Formula, System, Theory, Remark, net Bader charge of the carbon atom in the ground state [e], Spread of initial-state C 1s binding-energy shifts over like sites (maximum minus minimum) [eV]
hydroxylated hexagonal La2O3(0001) with a surface OH concentration of 10.0 × 10¹⁴ cm⁻², "C atom (in C6H16N2Zr; bonded to 2 H, N and C; one of 2 alike) of the adsorbed product of the step O-H* + O-Zr(NEtMe)3* → (O)2Zr(NEtMe)2* + HNEtMe (earlier: Zr(NEtMe)4 binds at O-H and loses NEtMe as HNEtMe), surface coverage 0.83 nm⁻²", r2SCAN on r2SCAN+rVV10 geometries, "one of several forms of this termination; the surface is metastable, as it has a lower form; the product may have lower forms", 0.37, 0.17